Simulation summary

CuZn2AlS4 in I-4 by DFT-HSE06 → ΔHf -1.0 eV per atom
tetragonal CuAgBaSiSe4 in I-4, tetragonal by DFT-HSE06 → calculated electronic band gap 1.6 eV
trigonal La4LiKGe2Te3 in P3m1, trigonal, (0001) surface by DFT-r2SCAN → E_surf 0.2 J m-2
V2W3O12 in Pbcn by DFT-r2SCAN → mean atomic volume 17 A^3/atom
monoclinic Er2SiO5 in C2/c, monoclinic by DFT-r2SCAN → ΔHf -3.7 eV per atom
Li4CdGe2TeSe6 in Cc by derived from HSE06, and from the study of doping limits (r2SCAN, against HSE06's band edges) → energy difference between the n-type and p-type doping limits 0.74 eV
trigonal TiMg7O9 in P312, trigonal by DFT-HSE06 → magnetic moment per atom 0.0 μB/atom
HfTaN3 in R-3, (10-14) surface by DFT-r2SCAN → E_surf 1.8 J m-2